Calculated properties

At the optB86b-vdW level, PdCu4Sb [F-43m, no. 216] shows a volume of 14.0 Å^3/atom. At the DFT-PBEsol level, L12 Ni3Fe [Pm-3m, no. 221] ((001) biaxial strain, ε = +2.4%) shows a calculated band-gap energy of 0.00 eV. According to HSE06+D3(BJ), LiNCO [Cmcm] has a softest optical mode frequency at q = 0 (negative if unstable) of 62.14 1/cm. According to optB86b-vdW, CuAg [P6/mmm] has a heat of formation of 0.25 eV/atom. According to TPSS, La2AlSi [Amm2, no. 38] has a DOS within ~0.2 eV of EF of 0.960 states/eV per atom and an average band velocity magnitude at EF of 2.497 10⁵ m/s. At the hybrid DFT (HSE06) level, TiAg3 [I4/mmm, no. 139] shows a calculated band-gap energy of 0.00 eV. At the DFT (r2SCAN) level, V4Au3 [P6/mmm] shows a DOS within ~0.4 eV of EF of 1.252 states/eV per atom and a maximum zone-centre phonon frequency ω_max of the modelled cell of 292.3 1/cm. According to PBEsol+D3(BJ), ordered Cd0.5Hg0.5S0.5Se0.5 [P3m1, no. 156] has a calculated band-gap energy of 0.00 eV.